## Rh8Cu (space group I4/mmm, no. 139)
SevenNet-l3i5 (machine-learned potential) results
bulk modulus K: 243 GPa

## La3BiS2 (space group P-3m1, no. 164)
PET-OMAD-S (machine-learned potential) results
bulk modulus K: 65 GPa

## PdIn2 (space group Fm-3m, no. 225)
MACE-MPA-0 (machine-learned potential) results
bulk modulus K: 67 GPa

## La4Y4Sc (space group I4/mmm, no. 139)
PET-MAD-S 1.6 (machine-learned potential) results
bulk modulus K: 33 GPa